DFT results

ωB97M-V//ωB97X-D3(BJ) gives the gas-phase dissociation SiEtF⁺ → SiEt⁺ + F (remark: not checked against measurements) a dissociation energy at 0 K of 4.43 eV.

HSE06 on r2SCAN+rVV10 geometries predicts that a free-standing (001) film of 7 cation layers cut from monoclinic (P21/c) HfO2 (bare) (remark: this method missed its lab check; the k-mesh can miss a band edge) has an ionisation energy (from the bulk band edge, mean of both faces) of 8.48 eV.

PBE0-D3(BJ) predicts that the gas-phase reaction Co(tmeda)Cl2 → Co(tmeda)Cl + Cl (tmeda: tetramethylethylenediamine) (remark: not checked against measurements) has a reaction enthalpy at 298 K of 423.4 kJ/mol and a reaction entropy at 298 K and 1 bar of 141 J/(mol K).

ωB97M-V//ωB97X-D3(BJ) predicts that the gas-phase ion-pair formation e⁻ + SnF4(PMe3) → SnF4⁻ + PMe3⁺ + e⁻ (remark: not checked against measurements) has a thermochemical threshold energy at 0 K of 6.70 eV.

rev-vdW-DF2 predicts that cyclo[CCCHCHCHCH] adsorbed on Mo/N-terminated β-Mo2N(001) has a net Bader charge on the adsorbate of -1.07 e, a work function change on adsorption (one adsorbate per 1.08 nm²) of -0.01 eV and a highest harmonic wavenumber of the adsorbate of 3084 cm-1.

PBEsol on r2SCAN geometries predicts that amorphous Ti35Al15N50 with one Ti atom replaced by Ag (averaged over the different sites) (remark: not checked against measurements; a learned potential made the glass) has a substitution energy (against bulk Ag and bulk Ti) of 3.79 eV.

B2GP-PLYP-D3(BJ)//ωB97X-D3(BJ) predicts that dissociative ionization of gas-phase GeHF3 by electron impact to give GeHF2⁺ + F + 2e⁻ (remark: not checked against measurements) has a thermochemical threshold energy at 0 K of 14.42 eV.

ωB97M-V//PBE0-D3(BJ) predicts that the gas-phase reaction Ge(OEt)2 → Ge(OEt) + OEt (remark: not checked against measurements) has a bond dissociation enthalpy at 298 K of 381.2 kJ/mol, a Gibbs energy of reaction at 298 K and 1 bar of 324 kJ/mol, a Gibbs energy of reaction at 500 K and 1 bar of 283 kJ/mol and a Gibbs energy of reaction at 700 K and 1 bar of 243 kJ/mol.

HSE06 on r2SCAN geometries predicts that a Ga atom (bonded to 4 O and 1 H; to 4 O without the defect; 1.75 Å from the defect) at an O vacancy holding one H (charge +1; as H on metal; the missing O was bonded to 1 In and 2 Ga; nearest metals Ga at 1.8 Å, Ga at 2.0 Å, In at 2.5 Å, In at 3.2 Å and Zn at 3.2 Å) in non-crystalline InGaZnO4 formed by cooling at 270 kelvin per picosecond (remark: such values missed their lab check; a learned potential made the glass; includes a lasting rearrangement of the glass) has a quadrupole coupling C_Q of ⁷¹Ga of -33.5 MHz.

ωB97M-V//ωB97X-D3(BJ) predicts that gaseous WCl3 (name: tungsten trichloride) (remark: not checked against measurements) has a vertical ionization energy of 8.54 eV, a vertical electron affinity of 1.50 eV, an adiabatic electron affinity of 1.84 eV and an anion vertical detachment energy of 2.60 eV.

rev-vdW-DF2 predicts that one Ag dopant at a first-layer Al lattice site of the Al(111) slab has a height of Ag above the clean surface's top atoms of 0.00 Å, a displacement of Ag from the lattice site of 0.01 Å, a distance from Ag to the nearest Al of 2.85 Å, a Bader charge of Ag of -0.86 e and a largest displacement of a host atom of 0.06 Å.

scalar-relativistic PBE0 predicts that an isolated neutral Be–Mn atom pair (zero of energy at infinitely separated atoms, lowest electronic state obtained) (remark: not checked against measurements) has an interaction energy (0.8 Å apart) of 48.03 eV, an interaction energy (0.9 Å apart) of 28.83 eV, an interaction energy (1 Å apart) of 17.96 eV, an interaction energy (1.1 Å apart) of 11.69 eV, an interaction energy (1.2 Å apart) of 7.934 eV and an interaction energy (1.3 Å apart) of 5.550 eV.

r2SCAN + spin-orbit coupling + Boltzmann transport gives ZrAu3 (Pmmn) (with the a axis shorter than b) (remark: the same calculation in r2SCAN missed its lab check) a phonon-limited resistivity at 295 K (along a) of 39.7 μΩ cm, a phonon-limited resistivity at 295 K (along b) of 25.5 μΩ cm, a phonon-limited resistivity at 295 K (along c) of 49.9 μΩ cm and a phonon-limited resistivity at 295 K (averaged over directions) of 35.5 μΩ cm.

PBEsol gives perovskite SrTiO3:Zr (1 Zr_Ti per 4 f.u.) ((110) film, 0% epitaxial strain, P1 structure) (remark: not checked against measurements; for one orientation of the dopants) a lowest zone-center optical phonon (20-atom cell, no LO-TO splitting) of 38 cm-1 and a highest zone-center optical phonon (20-atom cell, no LO-TO splitting) of 820 cm-1.

r2SCAN+rVV10 predicts that the reaction ZnEt2 → ZnEt* + Et* (dissociative adsorption) on bare Mo(110) (1.12 nm² cell) (remark: not checked against measurements) has an adsorption energy before reaction (negative if bound) of -2.04 eV, a reaction energy (from the separated reactants to the product) of -2.80 eV and a reaction energy (from the separated reactants to the product, at the best site found) of -2.92 eV.

r2SCAN predicts that a Ga dangling bond (backed by two As and one O) with added H near the interface of Al2O3 on cation-terminated In0.5Ga0.5As(001) (0.3 Å into the In0.5Ga0.5As from interface 2, the lower cation-terminated (001) face of In0.5Ga0.5As against Al2O3) (remark: one site in one model; this method missed its lab check) has a Ga-H bond length (charge state 0) of 1.563 Å, a harmonic Ga-H stretch wavenumber (charge state 0) of 1885 cm-1, an anharmonic Ga-H stretch wavenumber (charge state 0) of 1822 cm-1, a harmonic Ga-D stretch wavenumber (charge state 0) of 1343 cm-1 and an anharmonic Ga-D stretch wavenumber (charge state 0) of 1311 cm-1.

transition-state theory on r2SCAN+rVV10 predicts that acetylacetone (enol) adsorbed on β-Si3N4(0001) with 6.0 OH and 6.0 NH per nm² (1.50 nm² cell) (remark: not checked against measurements; the slab has a lower form) has a Arrhenius activation energy of molecular desorption (250 °C) of 0.68 eV, a log10 of the prefactor of molecular desorption in s⁻¹ (250 °C) of 17.1, a log10 of the rate constant of molecular desorption in s⁻¹ (150 °C) of 9.0, a log10 of the rate constant of molecular desorption in s⁻¹ (250 °C) of 10.6, a log10 of the rate constant of molecular desorption in s⁻¹ (350 °C) of 11.6 and a log10 of the rate constant of molecular desorption in s⁻¹ (450 °C) of 12.3.

rev-vdW-DF2 gives solid Zr(C8H13O3)4 (C8H13O3 has SMILES CC([O-])=CC(=O)OC(C)(C)C) (molecular solid crystallizing in I41/a, primitive cell containing 2 formula units) (remark: this method missed its lab check on differences between like compounds; melting and decomposition are ignored; this method overstates metal-organics' vapor pressures, on average over tenfold; a very soft mode may overstate the entropy and pressure; this functional's sublimation energies depend on the pseudopotentials) a log10 of the vapor pressure in Pa (25 °C) of -12.0, a log10 of the vapor pressure in Pa (200 °C) of 0.5, a log10 of the vapor pressure in Pa (250 °C) of 2.5, a log10 of the vapor pressure in Pa (300 °C) of 4.2 and a sublimation temperature at a vapor pressure of 1 Torr of 512 K.

RPBE on rescaled rev-vdW-DF2 geometries gives F in place of one Ti atom 2.2 Å below the TiN(100) surface (fluorine relaxes away from the ideal site) (remark: the same calculation in rev-vdW-DF2 missed its lab check on pure metals; metastable, as a structure with a displaced host atom lies lower; reference state: run without spin, though it may be magnetic) a segregation energy (from the like site 4.2 Å deep, negative if this site is favored) of -0.72 eV.

r2SCAN gives O interstitial in amorphous In-Ga-Zn-O (In:Ga:Zn = 1:1:2) (charge -2, as an oxide ion, with O bonded to In at 2.09 Å, In at 2.11 Å, In at 2.24 Å) (remark: a learned potential made the glass) a highest harmonic wavenumber of the defect's atoms, with the host held of 530 cm-1 and a Bader charge of that O of -1.27 e.

HISS predicts that F interstitial in amorphous In-Ga-Zn-O (In:Ga:Zn = 10:1:1) (fluoride site in the -1 state, F–cation distances 1.98 Å (Zn), 2.22 Å (In), 2.54 Å (In), E_F at the CB edge, vs. ½F2) (remark: a learned potential made the glass; not checked against measurements; one site in one model) has a formation energy (charge -1) of -3.61 eV.

HSE06 predicts that N_i in 3C-carborundum (F-43m, cubic) (most stable configuration of each charge state) (remark: not checked against measurements) has a lowest principal value of the elastic dipole (positive if it expands the crystal) (charge 0) of 8.9 eV, a middle principal value of the elastic dipole (positive if it expands the crystal) (charge 0) of 12.3 eV and a highest principal value of the elastic dipole (positive if it expands the crystal) (charge 0) of 28.1 eV.

PBEsol predicts that polar orthorhombic (Pca21) ZrO2 with Si on 6.25% of the cation sites ((111) film at +1% biaxial strain, one quasi-random Zr30Si2O64 cell, single domain, axis 1 the long one and 3 along the polarization as counted from fluorite) (remark: not checked against measurements) has an elastic constant C44 of 70 GPa, an elastic constant C55 of 7 GPa and an elastic constant C66 of 75 GPa.

HSE06 predicts that B_i in YAl3N4 (Cm, monoclinic) (ordered phase of the alloy) (remark: a lower state may be missing; the guest may have taken a host atom's site; this method missed its lab check) has a highest stable charge of 3 e.